harmonic transition-state theory on rev-vdW-DF2 gives the dissociation of adsorbed CH3CH(CH3)N into adsorbed CH3C(CH3)N and H on Ni(111) (remark: this method missed its lab check on barriers) a log10 of the forward rate constant in s⁻¹ (200 °C) of 6.7, a log10 of the forward rate constant in s⁻¹ (300 °C) of 7.8, a log10 of the forward rate constant in s⁻¹ (400 °C) of 8.7 and a log10 of the backward rate constant in s⁻¹ (300 °C, per site at unit coverages) of 5.5.

ωB97M-V/C-PCM//B3LYP-D4 gives water-induced Ge–Ge bond scission in the Ge(OH)3-GeH3 cluster model of germanium in aqueous solution (+3 explicit H2O, pure H2O, associative) (remark: this method missed its lab check; in ωB97M-V/SMD it lies below a neighboring minimum, so is no barrier from that side) a Gibbs energy of the first transition state relative to the separated reactants (Ge-O forms and 2 H transfers, 25 °C) of 88.3 kJ/mol.

HSE06 ΔSCF predicts that an O atom (bonded to 2 Si at 1.61 Å with an angle of 144°; 5.7 Å into the amorphous SiO2 from the interface) in a stack of SiO2 on Si0.5Ge0.5(001) strained to Si (remark: atoms' shifts narrowly missed their lab check; one small model of the interface; the alloy is an ordered stand-in) has a core-level O 1s binding-energy shift (relative to the mean line inside the amorphous SiO2) of -0.01 eV.

r2SCAN+rVV10 predicts that La–Ge co-doped polar o-phase Hf0.5Zr0.5O2 (Pca2_1) with La on 12.5% and Ge on 6.25% of cation sites, compensated by vacancies on 3.12% of O sites (relaxed lattice parameters and positions (zero stress), one Hf13Zr13La4Ge2O62 SQS, no configurational averaging) has a density of 7.737 g/cm³ and an effective polar phonon frequency of 279 cm-1.

RPBE//rev-vdW-DF2 predicts that SiBr4 adsorbed on Si-terminated TaSi2(10-12) (remark: the same calculation in rev-vdW-DF2 missed its lab check) has an adsorption energy (negative if bound) of 0.27 eV and a formation energy (against HBr(g), SiH4(g) and H2(g)) of -2.36 eV.

DFT-r2SCAN predicts that an O atom (bonded to 2 In and 2 Zn at 1.87 to 2.40 Å) in amorphous In-Zn mixed oxide with a molar In-to-Zn ratio of 1:1 (quenched structure 1, no defects) (remark: such values missed their lab check; a learned potential made the glass) has a quadrupole coupling C_Q of ¹⁷O of -1.87 MHz and a field-gradient asymmetry η of 0.84.

HSE06 at r2SCAN's lattice predicts that the silicon–hydrogen complex (Si_N–H_i) in beta-Si3N4 (charge 0, C1 but nearly Cs symmetry, local vibrational mode: the 2nd highest of 2, a bend or wag of H across its bond to Si, in a phonon gap) (remark: its lab check passed, but had no case like this) has a harmonic wavenumber of 801 cm-1.

ωB97M-V//ωB97X-D3(BJ) gives gas-phase CF2⁺ production via e⁻ + CH2FCF2 → CF2⁺ + CH2F + 2e⁻ (parent molecule: 1,1,2-trifluoroethyl radical) (remark: not checked against measurements) a thermochemical threshold energy at 0 K of 13.73 eV.

ωB97X-D3(BJ) gives the gas-phase reaction Hf(MeCp)2(CH3)2 + Si(NH2)4 → Hf(NHSi(NH2)3)(MeCp)(CH3)2 + MeCpH (second reactant: a molecular model of an amino group; surface modeled: silicon nitride; MeCpH: 1-methylcyclopentadiene) a H-C distance (new bond in the second product) of 1.11 Å and a H-C Mayer bond order (new bond in the second product) of 0.92.

ωB97M-V//ωB97X-D3(BJ) gives the gas-phase EI fragmentation Ir(SiH3)(CO) + e⁻ → [Ir(SiH3)]⁺ (rearrangement ion) + CO + 2e⁻ (remark: not checked against measurements; unsure, as CCSD(T) disagrees) a thermochemical threshold energy at 0 K of 9.25 eV.

RPBE predicts that silicon-site cobalt in NbSi2 [P6_222, hexagonal] (remark: not checked against measurements) has a formation energy relative to that of Co's most stable site (extreme Nb-rich limit, where a native defect costs no energy) of 0.00 eV, a formation energy relative to that of Co's most stable site (extreme Si-rich limit, where a native defect costs no energy) of 3.66 eV and a formation energy relative to that of Co's most stable site (chemical potentials midway between their two extremes) of 0.51 eV.

ωB97M-V//ωB97X-D3(BJ) predicts that the gas-phase dissociative ionization e⁻ + Y(EtCp)2 → Y(EtCp)⁺ (rearranged) + EtCp + 2 e⁻ (remark: not checked against measurements) has a thermochemical threshold energy at 0 K of 9.36 eV.

r2SCAN with semicore states predicts that a Ga atom (bonded to 4 O at 1.81 to 1.89 Å) in amorphous In-Ga-Zn oxide (In:Ga:Zn = 2:1:1) (defect-free, quenched sample 4) (remark: such values missed their lab check; a learned potential made the glass) has a quadrupole coupling C_Q of ⁷¹Ga of 14.8 MHz.

ωB97M-V//ωB97X-D3(BJ) gives the gas-phase dissociation GeMe3(dmae)⁺ → GeMe3⁺ + dmae (dmae: 2-dimethylaminoethoxo) (remark: not checked against measurements) a dissociation energy at 0 K of 3.04 eV.

DFT-r2SCAN predicts that (10-10) cleavage through a layer of substitutional Mg on Al sites in AlN [P6_3mc, hexagonal] (wurtzite, 1.62 Mg atoms/nm² (1 per 4 primitive surface cells), charge-neutral supercell, cleaved across an interlayer spacing of 1.79 Å, both faces terminated by Al and N) (remark: on a k-mesh that may miss the band edges) has a computed band gap (rigidly separated, far apart) of 0.41 eV.

HSE06 ΔSCF on r2SCAN+rVV10 geometries predicts that an O atom (in C2F3O2; bonded to C, and to Al of the surface) of reacted CF3COOH (split into C2F3O2 (on Al) and H (on O)) on amorphous Al2O3 with 7.2 OH groups/nm² (coverage = 0.90/nm2) (remark: its lab check passed, but had no case like this; one small patch, and a learned potential made the glass; the surface is metastable, as it has a lower form; other products may be lower) has a core-level O 1s binding energy (from the vacuum level of the adsorbate-free surface, calibrated to one measured line) of 537.90 eV and a core-level O 1s binding-energy shift (relative to the substrate's own line) of 1.91 eV.

optB88-vdW//rev-vdW-DF2 gives the reaction HCl* + O* → OH* + Cl* on Al-terminated θ-CuAl2(001) (remark: not checked against measurements) a reaction energy (each species adsorbed separately) of -0.76 eV.

transition-state theory on r2SCAN+rVV10 gives the reaction Hf(NMe2)4 → Hf(NMe2)3* + NMe2* (Hf(NMe2)4 = tetrakis(dimethylamido)hafnium) at a full inhibitor layer of butylamine (bound by BuNH2 → C4H10N* + ½ H2; 6.1 per nm²) on bare Cu(111) slab (supercell area 1.48 nm², p_gas = 10 Pa) (remark: not checked against measurements; a surface atom is drawn up, over an unknown barrier; from a constrained structure, not a true saddle; its electronic state is in doubt; the final products' energy is unknown; with estimated vibrations) a log10 of the net rate per site in s⁻¹, ignoring competing reactions (150 °C) of -48.7, a log10 of the net rate per site in s⁻¹, ignoring competing reactions (250 °C) of -40.4 and a log10 of the net rate per site in s⁻¹, ignoring competing reactions (350 °C) of -34.8.

HSE06 (partly with r2SCAN force constants) + T-matrix and Boltzmann transport predicts that zinc-site niobium in ZnInGaO4 [R3m, rhombohedral] (ordered model, q = +3, n_def = 1×10²⁰ cm⁻³, without phonon-carrier scattering) (remark: the same calculation in r2SCAN missed its lab check on dopants that give free carriers; the real, disordered material conducts heat much less well) has a mean phonon-defect scattering rate from the mass change alone (0.5 THz) of 0.00086 ns⁻¹, a mean phonon-defect scattering rate from the mass change alone (1 THz) of 0.015 ns⁻¹, a mean phonon-defect scattering rate from the mass change alone (1.5 THz) of 0.093 ns⁻¹, a mean phonon-defect scattering rate from the mass change alone (2 THz) of 0.44 ns⁻¹, a mean phonon-defect scattering rate from the mass change alone (3 THz) of 6.2 ns⁻¹ and a mean phonon-defect scattering rate from the mass change alone (4 THz) of 18 ns⁻¹.

r2SCAN with a full core hole predicts that an O atom (neighbours Zn at 1.93 Å (which has 5 O), In at 2.10 Å (6 O), In at 2.12 Å (6 O)) in a-InGaZnO (In:Ga:Zn = 1:3:2) (pristine structure from quench run 3, 1 eV line broadening, absolute energy scale set by the measured peak of ZnO) (remark: not checked against measurements; a learned potential made the glass) has a peak cross-section of the O K-edge absorption (1st of 4 peaks) of 0.76 Mb, a peak cross-section of the O K-edge absorption (2nd of 4 peaks) of 0.97 Mb, a peak cross-section of the O K-edge absorption (3rd of 4 peaks) of 0.63 Mb and a peak cross-section of the O K-edge absorption (4th of 4 peaks) of 0.44 Mb.

HSE06 on r2SCAN+rVV10 geometries predicts that the AbC/AcB structure of antiparallel (AP) bilayer PtSe2 (under -4% biaxial strain, stacking listed bottom to top, anions in uppercase) (remark: not checked against measurements) has a computed band gap of 1.30 eV.

ωB97X-D3(BJ) predicts that gaseous CCl4⁺ (doublet, in loosely held pieces, cation of: carbon tetrachloride) has a shortest C-Cl distance of 1.639 Å.

B3LYP-D4/C-PCM predicts that In-Sb bond breaking by H3PO4(aq) in InSb modeled as an InCl2(H2O)-SbH2 cluster (3 added explicit waters, c(etchant) = 1 mol/L, via initial addition of the new group to the metal) (remark: this method missed its lab check; the metal has fewer neighbors than in many solids, so may react far more easily than its film; the metal may hold too few waters; ωB97M-V's barriers on metals are below measured ones) has a Gibbs energy rise at 25 °C (between the two points that set ωB97M-V's barrier) of 100.7 kJ/mol.

r2SCAN on r2SCAN+rVV10 geometries gives a surface Cl atom (bonded to Hf of the adsorbate; 2.1 Å above the adsorbate-free surface's top heavy atom) beside reacted HfF4 (turned into ClF4Hf (with Cl from the slab, on Si)) on Si(100)-(2×1), with one Cl on each dimer atom (coverage 0.85 per nm²) (remark: other products may be lower) a Bader charge of Cl (ground state) of -0.61 e and a Bader charge of Cl (with the core hole, counting its charge) of 0.12 e.